Calculated properties

crystal	symmetry	theory	surface energy [J/m2]
CuCdAlS3(010)	Cm	r²SCAN	0.50